{"formula": "diamond cubic elemental silicon", "case": "Ti interstitial, charge +2, spin 1, about C3v symmetry, nucleus: Si with 4 Si at 2.35 to 2.42 Å and 1 Ti at 2.81 Å, 2.81 Å from the atom with the most spin, mean of 3 alike", "xc": "PBEsol on HSE06 geometries", "remark": "the isotropic part lacks core polarization", "isotropic ²⁹Si hyperfine coupling a [MHz]": -1.86, "axial ²⁹Si hyperfine coupling b (A∥ = a + 2b) [MHz]": -4.78}